Computed values

Crystal & Space group & Theory & Remark & Result \\
\hline
Bi12Ta3ReO28 & P1 & HSE06 hybrid DFT & - & formation energy -1.6 eV/atom \\
Fe8Co8Ga5Te4 & P4/mmm & r2SCAN meta-GGA & the magnetic order is undecided & net magnetic moment μ 0.0 Bohr magnetons per atom \\